{"formula": "BaTiO3/BaSnO3 superlattice (perovskite structure, (110) orientation)", "case": "1 and 1 cation planes in turn, stress-free", "xc": "LDA", "remark": "not checked against measurements", "energy relative to 0.5 perovskite BaTiO3 + 0.5 perovskite BaSnO3 [meV per formula unit]": -19.9}